{"compound": "PdV₄(100)", "space_group": "Fmmm", "system": "t_film = 10.7 Å", "method": "SevenNet-l3i5 (machine-learned potential)", "γ_surf [J/m²]": 2.38}
{"compound": "CaNi₄Sb₂", "space_group": "P4₂/mnm", "method": "r2SCAN", "volume [Å^3/atom]": 16.3}
{"compound": "CCa₂Co", "space_group": "I4̄2d", "system": "Sr atom occupying a Ca lattice site, 1-in-12 replacement", "method": "r2SCAN", "substitution energy E_sub [eV]": 0.29}
{"compound": "MgScPd4Ga2", "space_group": "P4/mmm", "system": "Ag substituting for Pd, 1 in 16", "method": "r2SCAN", "substitution energy E_sub [eV]": 1.25}
{"compound": "B₃Ba₄N₆Na", "space_group": "Im3̄m", "system": "P atom occupying a N lattice site, 1-in-12 replacement", "method": "HSE06", "substitution energy E_sub [eV]": 1.31}
{"compound": "Cu₄HfMg", "space_group": "F4̄3m", "system": "Pt atom occupying a Cu lattice site, 1-in-16 replacement", "method": "LDA", "N(E) within ~0.4 eV of EF [states/eV per atom]": 0.466}
{"compound": "F₆PdRu(101̄0)", "space_group": "R3̄", "system": "t_film = 5.8 Å", "method": "PBEsol", "magnetic moment [μ_B/atom]": 0.25}
{"compound": "Al₄HfTa", "space_group": "F4̄3m", "system": "Zr atom occupying a Hf lattice site, 1-in-4 replacement", "method": "MS0", "R at 589 nm [%]": 54.12, "n(589 nm)": 4.105, "optical extinction coefficient at a wavelength of 589 nm": 3.119, "n(193 nm)": 1.385, "optical extinction coefficient at a wavelength of 193 nm": 2.709}
{"compound": "S₃SbY", "space_group": "P2₁/m", "method": "r2SCAN", "E_form [eV atom⁻¹]": -1.34}
{"compound": "C₅Nb₂Ti₃(110)", "space_group": "C2/m", "system": "t_film = 8.7 Å", "method": "r2SCAN", "work function [eV]": 3.48}
{"compound": "AlCl₆Fr₂Na", "space_group": "Fm3̄m", "method": "HSE06", "E_form [eV atom⁻¹]": -1.92}
{"compound": "HfZr4CN4", "space_group": "I4mm", "system": "As substituting for N (site 2 of 4), 1 in 20", "method": "HSE06", "N(E) within ~0.4 eV of EF [states/eV per atom]": 0.236}